Relaxed structures from a DFT study of the reaction Nb(CH3)3Cl2* → Nb(CH3)2Cl2* + CH3* on Si-terminated NbSi2(10-12) precovered with 5.2 I per nm²

They can include metastable forms and reference structures, such as a clean host or a free molecule. Learned potentials proposed many of the starting structures, and made any amorphous part.

A slab (I8Nb27Si60), relaxed in rev-vdW-DF2 with the first 45 atoms held:
95
Lattice="14.3393 0 0 -4.658 10.7008 0 0 0 27.5" pbc="T T F"
Si 10.837 1.617 6
Si 6.56 2.243 6.037
Si -0.275 5.184 6
Si 9.787 5.81 6.037
Si 2.952 8.751 6
Si -1.325 9.377 6.037
Si 13.782 0.504 6.487
Si 2.67 4.071 6.487
Si 5.897 7.638 6.487
Nb 8.364 0.541 6.881
Si 4.105 1.081 6.863
Nb 11.592 4.108 6.881
Si 7.332 4.648 6.863
Nb 0.479 7.674 6.881
Si 10.559 8.215 6.863
Nb 0.284 2.986 7.313
Nb 3.511 6.553 7.313
Nb 6.738 10.12 7.313
Nb 1.702 0.082 7.744
Nb 4.929 3.648 7.744
Nb 8.156 7.215 7.744
Si 9.119 3.031 7.763
Si -1.993 6.598 7.763
Si 1.234 10.165 7.763
Si 12.238 1.901 8.138
Si 1.126 5.468 8.138
Si 4.353 9.035 8.138
Si 6.803 2.023 8.588
Si 2.526 2.649 8.626
Si 10.03 5.59 8.588
Si 5.753 6.216 8.626
Si -1.082 9.157 8.588
Si 8.981 9.783 8.626
Si 9.748 0.911 9.076
Si -1.364 4.478 9.076
Si 1.863 8.045 9.076
Nb 4.331 0.947 9.47
Si 0.071 1.487 9.451
Nb 7.558 4.514 9.47
Si 3.298 5.054 9.451
Nb 10.785 8.081 9.47
Si 6.525 8.621 9.451
Nb 10.589 3.393 9.901
Nb -0.523 6.96 9.901
Nb 2.704 10.526 9.901
Nb 12.014 0.5 10.284
Si 5.072 3.429 10.316
Nb 0.89 4.064 10.296
Si 8.332 7 10.341
Nb 4.125 7.634 10.29
Si -2.775 10.566 10.334
Si 8.221 2.304 10.682
Si 11.455 5.873 10.719
Si 0.335 9.405 10.723
Si 12.843 3.067 11.147
Si 4.959 10.196 11.137
Si 2.718 2.425 11.221
Si 5.906 5.977 11.235
Si 1.719 6.621 11.162
Si 9.138 9.522 11.232
Si 5.715 1.377 11.698
Si 8.953 4.87 11.743
Si -2.169 8.43 11.725
Nb 0.283 1.378 11.999
Nb 3.508 4.938 12.036
Nb 6.731 8.523 12.001
Si 10.466 1.857 12.171
Si -0.65 5.451 12.187
Si 2.632 8.973 12.203
Nb 6.551 3.773 12.419
Nb 3.342 0.214 12.487
Nb 9.836 7.309 12.473
Nb 8.011 0.842 12.793
Nb 11.219 4.378 12.822
Si 12.268 0.354 12.899
Si 1.127 3.859 12.93
Si 4.411 7.455 12.918
Nb 0.068 8.04 12.908
Si 7.436 6.315 13.102
Si -3.713 9.874 13.116
Si 4.102 2.66 13.211
Si 1.097 10.355 13.422
Si 8.892 3.121 13.498
Si 1.889 6.35 13.581
Si -1.18 2.804 13.737
Si -2.102 6.603 13.733
Si 5.318 10.033 13.717
I 6.355 5.078 15.112
I 9.455 8.601 15.094
I -1.28 9.615 15.105
I 6.863 0.669 15.506
I 10.112 3.978 15.536
I -0.638 2.032 16.103
I -1.33 6.148 16.162
I 5.655 9.384 16.155
